Computed values

GGA-PBEsol gives PdCo2AsTe (P21/m) a V/N of 16.0 Å^3/atom.
r²SCAN gives CsPbCO3H (P-6m2) (at 3 GPa) a ΔV/V0 of -5.909 %.
GGA-PBEsol gives Fe2Co5Ni5 (C2/m, monoclinic) (-0.5% biaxial strain in the (010) plane) an a-axis lattice constant of 10.33 Å, a unit-cell parameter b of 3.528 Å, a unit-cell parameter c of 7.702 Å, a density ρ of 9.238 g/cm3, a mean nearest-neighbour distance of 2.418 Å and a d_min(Ni–first shell) of 2.416 Å.
GGA-PBEsol gives Cd3HgZn4Se8 (R3m, rhombohedral) (at 3 GPa) (remark: doubtful: the gap is so narrow that the bands may be inverted) an orientationally averaged effective hole mass (harmonic average) of 0.144 m_e.
r²SCAN predicts that In2Al5Sb6As (R3m, rhombohedral) has a V/N of 30.1 Å^3/atom.
BEEF-vdW predicts that SrMg2InGe (I4mm, tetragonal) has a D(E) averaged from about 0.2 eV below to about 0.2 eV above EF of 0.282 states/eV per atom.
MS1 gives ZrPo (P63/mmc, hexagonal) (+1.5% uniaxial strain along [1-100]) a D(E) averaged from about 0.2 eV below to about 0.2 eV above EF of 0.310 states/eV per atom, an elastic strain energy of 1.357 meV per atom and a longitudinal stress in uniaxial tension (+) or compression (−) of 1.226 GPa.
MACE-MPA-0 (machine-learned potential) gives Ba3ZrTi2O9 (Pmm2) a V/N of 14.2 Å^3/atom.
r²SCAN gives HgMg3Se3Te (P3m1, trigonal) an orientationally averaged effective hole mass (harmonic average) of 0.288 m_e.
GGA-PBEsol predicts that RuCoNiCu2Al5 (Amm2, orthorhombic) has a longest Co bond length in the first coordination shell of 2.984 Å.
mBEEF predicts that ZrWNbC3 (P3m1) has a formation energy per atom of -0.44 eV atom⁻¹.
GGA-PBEsol predicts that Ti5Co2 (C2/c, monoclinic) (+2% uniaxial strain along [010]) (remark: doubtful: the average over energy may be far from the value at the Fermi level itself, and can even change the other way) has a D(E) averaged from about 0.4 eV below to about 0.4 eV above EF of 1.136 states/eV per atom.
r²SCAN gives V3B2 (P4/mbm, tetragonal) a D(E) averaged from about 0.2 eV below to about 0.2 eV above EF of 0.344 states/eV per atom.
HSE gives Cd2Zn2Se3Te (P3m1, trigonal) a computed band gap of 0.81 eV.
r²SCAN predicts that CsRb2PO4 (I-42m, tetragonal) has a computed Eg^dir of 4.224 eV.
SG4 predicts that Pb2Zn2S3Te (Amm2, orthorhombic) has a V/N of 26.8 Å^3/atom.